Computed values

With GGA-PBEsol, we obtain for Ag1 Pt5 Zn6 (space group #65) a DOS within ~0.4 eV of EF of 0.227 states/eV per atom, a VRH shear modulus G of 67.23 GPa, a modulus of elasticity (Hill average) of 180.1 GPa, a VRH Poisson's ratio of 0.339, a longitudinal sound velocity vl (polycrystalline) of 4.372 km s⁻¹ and a polycrystalline transverse sound velocity of 2.156 km s⁻¹.
Calculations on the Cl4 K1 Tl1(001) surface (space group #88) (11.3 Å thick layer) with TPSS yield a theoretical band gap of 2.92 eV.
Calculations on the V(Mg)⁰ defect in Mg1 Pd6 Sc1 (space group #123) (supercell of 32 atoms) with HSE yield a DOS within ~0.4 eV of EF of 0.592 states/eV per atom.
With SOGGA, we obtain for Mo1 S6 Se2 Ta3 (space group #44) a DOS within ~0.4 eV of EF of 0.537 states/eV per atom.